{"formula": "TaSi2", "sg": "P6_222", "case": "substitutional Ni impurity at the Ta site (Ni_Ta), element-rich limits at μi = μi(pure element) or where a vacancy formation energy reaches zero, other compounds neglected", "xc": "RPBE on r²SCAN geometries", "remark": "not checked against measurements", "solution energy of Ni under Ta-rich conditions, relative to bulk Ni [eV]": 2.08, "solution energy of Ni under Si-rich conditions, relative to bulk Ni [eV]": 0.74}
{"formula": "adsorbed MoOCl4 on bare Rh(111)", "case": "coverage 1.01 per nm², reacted: split into MoOCl2 (on Rh) and 2 × Cl (on Rh), 2 Mo-Cl bonds opened", "xc": "r²SCAN+rVV10", "remark": "this method missed its lab check; other products may be lower", "reactive adsorption energy relative to the gas-phase molecule (negative = exothermic) [eV]": -4.97}
{"formula": "wurtzite-structure AlN containing 16.7 at.% magnesium and 8.33 at.% tantalum relative to total cations", "case": "(0001) film biaxially strained by +2%, one Al36Mg8Ta4N48 SQS, P reversal in 48 f.u., lowest path found, path unconstrained", "xc": "r²SCAN+rVV10", "remark": "not checked against measurements", "ferroelectric switching barrier [meV per formula unit]": 72.5}
{"formula": "bare TiN(100) versus amorphous Al2O3 with 7.2 OH per nm²", "case": "initial uptake of bis(cyclopentadienyl)dihydridomolybdenum after the inhibitor acetic acid (100 Pa; a layer with a one-molecule gap in each cell wherever it stays), precursor at 10 Pa", "xc": "transition-state theory on rev-vdW-DF2//r²SCAN+rVV10 (no better than guessing on published processes)", "remark": "this method missed its lab check on sticking probabilities; first steps on ideal surfaces, not a film's selectivity; one patch of a glass that a learned potential made; the limits are for a further step that takes 1 s or no time; the slab has a lower form; this approach missed its lab check on selectivity; uptake on Al2O3 is rough; uptake on TiN(100) is rough", "lower bound of log10 of the TiN(100)-to-Al2O3 uptake-rate ratio at 150 °C": -15.2, "lower bound of log10 of the TiN(100)-to-Al2O3 uptake-rate ratio at 250 °C": -14.7, "lower bound of log10 of the TiN(100)-to-Al2O3 uptake-rate ratio at 350 °C": -14.5, "upper estimate of the log10 relative uptake rate, TiN (100) versus Al2O3, at 150 °C": -3.6, "upper estimate of the log10 relative uptake rate, TiN (100) versus Al2O3, at 250 °C": -0.4, "upper estimate of the log10 relative uptake rate, TiN (100) versus Al2O3, at 350 °C": 1.8}
{"formula": "bare a-InGaZnO4 surface", "case": "C atom (bonded to 3 H and C; 2.1 Å above the adsorbate-free surface's top heavy atom) of intact adsorbed InEt3, 0.86 nm⁻² coverage", "xc": "HSE06 ΔSCF on r²SCAN+rVV10 geometries", "remark": "its lab check passed, but had no case like this; one small patch, and a learned potential made the glass; at best metastable, as a reacted form is lower", "C 1s XPS binding energy referred to the vacuum level of the surface before adsorption and calibrated to a single measured peak [eV]": 290.07}
{"formula": "wurtzite ZnO", "sg": "P6_3mc", "case": "Cu–vacancy complex (Cu_Zn–V_Zn), charge 0, spin 3/2, about C1 symmetry, nucleus: Zn with 4 O at 1.94 to 2.01 Å, 4.57 Å from the atom with the most spin", "xc": "HSE06", "remark": "sensitive to the k-mesh; the isotropic part lacks core polarization", "isotropic hyperfine coupling constant of ⁶⁷Zn [MHz]": -6.34, "⁶⁷Zn dipolar hyperfine coupling T (A∥ = a_iso + 2T) [MHz]": -0.58}
{"formula": "substitutional N impurity at a lattice site 2.3 Å beneath the (10-11) surface of Ru", "case": "N moves off-site on relaxation", "xc": "RPBE on rescaled rev-vdW-DF2 geometries", "remark": "the same calculation in rev-vdW-DF2 missed its lab check on pure metals", "substitution energy E_sub with NH3 gas minus 3/2 H2 as the N reservoir and solid Ru as the Ru reservoir [eV]": 3.91, "seg. energy (ref. like site at depth 4.4 Å, negative favors this site) [eV]": -0.39}
{"formula": "5-layer stack of MoS2 in AbA BcB AbA BaB CbC stacking", "case": "stacking listed bottom to top, anions in uppercase", "xc": "LDA", "remark": "not checked against measurements", "vacuum-aligned VBM (upper-side vacuum) [eV]": -5.311, "conduction band edge with respect to the vacuum level above the slab [eV]": -4.521}
{"formula": "two-atom system of uncharged Ar and I in free space", "case": "lowest-energy state found, with respect to the isolated atoms", "xc": "scalar-relativistic PBE0", "remark": "not checked against measurements", "interaction potential at an internuclear distance of 0.25 Å [eV]": 9863.2, "interaction potential at an internuclear distance of 0.3 Å [eV]": 6520.8, "interaction potential at an internuclear distance of 0.35 Å [eV]": 4400.9, "interaction potential at an internuclear distance of 0.4 Å [eV]": 3094.5, "interaction potential at an internuclear distance of 0.45 Å [eV]": 2255.1, "interaction potential at an internuclear distance of 0.5 Å [eV]": 1695.7}
{"formula": "NiAl(110) (clean surface)", "case": "C atom (in CH3Zn; bonded to 3 H and Zn) of reacted ZnMe2 (split into CH3Zn (on Al and Ni) and CH3 (on Al and Ni)), 1.08 nm⁻² coverage", "xc": "PBEsol ΔSCF on r²SCAN+rVV10 geometries", "remark": "not checked against measurements; other products may be lower; the hole is probably overscreened in this small cell", "core-level C 1s binding-energy shift (relative to C bonded to 3 H and Zn in gaseous ZnMe2, after adding the adsorbate-free surface's work function) [eV]": -1.54}
{"formula": "zincblende InP", "sg": "F-43m", "case": "substitutional Ir impurity at the In site (Ir_In), under the most favourable growth conditions for the dopant, Δμ_Ir = -1.09 eV and Δμ_In = -0.02 eV relative to the elemental phases", "xc": "r²SCAN+rVV10 with HSE06 band edges", "remark": "not checked against measurements", "E_form at the VBM (q = +2) [eV]": 2.05, "E_form at the VBM (q = +1) [eV]": 2.37, "E_form at the VBM (q = 0) [eV]": 3.15, "E_form at the VBM (q = -1) [eV]": 4.23, "E_form at the VBM (q = -2) [eV]": 5.88, "E_form at the VBM (q = -3) [eV]": 8.01}
{"formula": "CH3C(C)CH3 adsorbed on Mo/N-terminated β-Mo2N(001)", "xc": "RPBE//rev-vdW-DF2", "remark": "the same calculation in rev-vdW-DF2 missed its lab check", "formation energy referenced to gas-phase CH4 and H2 [eV]": 3.72}
{"formula": "LiAuSn", "sg": "P63/mmc", "case": "r2SCAN structure", "xc": "LAK + Boltzmann transport with a constant relaxation time", "remark": "the same calculation in r2SCAN missed its lab check on Hall coefficients for a constant mean free path", "ordinary Hall coefficient R0 at 295 K in a weak field parallel to a (negative for electron-like carriers) [×10⁻¹⁰ m³/C]": 1.68, "RH (ordinary, B → 0, B ∥ c, T = 295 K, negative if electron-like) [×10⁻¹⁰ m³/C]": 6.13, "ordinary ⟨RH⟩ (295 K, B → 0, orientation average) [×10⁻¹⁰ m³/C]": 3.16}
{"formula": "gas-phase reaction Co(CO)2(NO)(NH3) → Co(CO)(NO)(NH3) + CO", "xc": "ωB97M-V//PBE0-D3(BJ)", "remark": "this method missed its lab check; the functionals disagree widely; spin-contaminated", "BDE_298 [kJ/mol]": 98.8, "reaction Gibbs free energy at 298 K and 1 bar [kJ/mol]": 52, "reaction Gibbs free energy at 500 K and 1 bar [kJ/mol]": 20, "reaction Gibbs free energy at 700 K and 1 bar [kJ/mol]": -12}
{"formula": "hydroxyl-covered monoclinic HfO2(-111) with OH densities of 2.3 nm⁻² (terminal) and 2.3 nm⁻² (bridging)", "case": "C atom (bonded to H, O and 2 C) of intact adsorbed AlMe2(OiPr), 0.76 nm⁻² coverage", "xc": "r²SCAN+rVV10", "r(C-H) [Å]": 1.09, "r(C-O) [Å]": 1.46, "shortest C–C bond length [Å]": 1.51, "longest C–C bond [Å]": 1.52, "z − z(top heavy atom of the adsorbate-free surface) [Å]": 1.7}
{"formula": "amorphous phase of In-Ga-Zn-O with 4:2:3 cation stoichiometry", "case": "O atom (bonded to 1 In, 1 Ga and 1 Zn; 3.57 Å from the defect) at interstitial H (charge -1; as a hydroxyl; nearest metals Ga at 2.3 Å, Zn at 2.5 Å, Zn at 2.5 Å, Zn at 2.5 Å and Ga at 2.6 Å)", "xc": "LAK on r²SCAN geometries", "remark": "such values missed their lab check; a learned potential made the glass; it may ionize in a larger cell; metals trap two of the electrons, and in HSE06 such forms are almost never as stable as charge +1", "nuclear quadrupole coupling constant C_Q of ¹⁷O [MHz]": 5.30}
{"formula": "Ni(dmap)2 + H → Ni(CH3N(CH3)CH2CH(CH2)O)(dmap) + H2 (abstraction, gas phase)", "case": "dmap: 1-dimethylamino-2-propoxide", "xc": "r²SCAN-D4//ωB97X-D3(BJ)", "remark": "the same calculation in ωB97M-V missed its lab check on transition metals' reaction enthalpies", "enthalpy change of the reaction at 298 K [kJ/mol]": -21.5}
{"formula": "gaseous Si(NMe2)3(OH)⁺", "case": "doublet, cation of: tris(dimethylamino)(hydroxy)silane", "xc": "ωB97X-D3(BJ)", "largest ∠N–Si–O [degrees]": 121}
{"formula": "β-Si3N4", "case": "substitutional Mg impurity at the Si site (Mg_Si), -2 charge state, 1 × 10²⁰ defects per cm³, excluding scattering by free carriers, isotropic average", "xc": "PBEsol (partly with r²SCAN force constants) + T-matrix and Boltzmann transport", "remark": "the same calculation in r2SCAN missed its lab check on dopants that give free carriers; the defect's scattering is probably a little low; this method makes the pure crystal's conductivity far too high", "κL (300 K, boundary MFP 20 nm) [W/m·K]": 16.7, "κL (300 K, boundary MFP 100 nm) [W/m·K]": 32.1, "κL (300 K, boundary MFP 1000 nm) [W/m·K]": 57.5}
{"formula": "solid Al(C17H32N3)(Me)2 (C17H32N3 has SMILES CCN(CC)C(=NC1CCCCC1)[N-]C1CCCCC1)", "case": "C2/c molecular crystal with 2 formula units in the primitive unit cell", "xc": "rev-vdW-DF2", "remark": "this method missed its lab check on differences between like compounds; probably too high, as the crystal has no thermal expansion or disorder", "molar sublimation entropy Δ_subS_m(298 K, 1 bar) [J/(mol K)]": 244}
{"formula": "the fcc Al(111) / 4 atomic planes of bcc Ta(110) / fcc Al(111) junction", "case": "listed from the bottom up, matched at 6:5:6 surface cells, strained by up to 3.1%, each crystal's close-packed rows turned from the last one's by 19° then 19°, the two leads twinned", "xc": "r2SCAN", "remark": "an idealized interface", "interplanar spacing across the interface between Ta and the upper Al [Å]": 2.15, "minimum Ta–Al distance between the Ta and the top Al [Å]": 2.72}
{"formula": "monoclinic P21/c HfO2 co-doped with Sc (12.5%) and Nb (12.5%) on the cation sublattice", "case": "0 GPa, Hf24Sc4Nb4O64 quasirandom supercell, single configuration", "xc": "r²SCAN+rVV10", "effective number of nearest neighbors of O": 3.4, "mean bond length around O [Å]": 2.113}
{"formula": "SiH3SiH2 adsorbed on the CH2CHCH2-precovered Si-terminated CoSi2(111) surface (6.3 CH2CHCH2/nm²)", "case": "lateral cell area: 1.12 nm²", "xc": "rev-vdW-DF2", "remark": "the surface itself rearranges; the layer rearranges into a higher form than its reference, and a lower one may exist; the search may have missed a lower arrangement of the layer", "Bader charge on the adsorbate (net) [e]": -0.01, "Δφ on adsorption [eV]": 0.25, "top harmonic vibrational frequency of the adsorbed species [cm⁻¹]": 2271}
{"formula": "a-SiO2 terminated by OH at an areal density of 4.1 nm⁻²", "case": "band of the C-H stretch of CH3 bonded to N (the lower in wavenumber of 2 such; 2 modes per cell) at the reacting site after the step O-H* + SiMe2(NMe2)2 → O-SiMe(NMe2)2* + CH4, A_cell = 1.5 nm²", "xc": "r²SCAN+rVV10", "remark": "such values missed their lab check in r2SCAN+rVV10; one small patch, and a learned potential made the glass; the product may have lower forms", "intensity-weighted harmonic frequency ΣI_iω_i/ΣI_i [cm⁻¹]": 2953, "Morse-estimated fundamental ν01 [cm⁻¹]": 2826, "harmonic wavenumber after deuteration (H → D) [cm⁻¹]": 2131}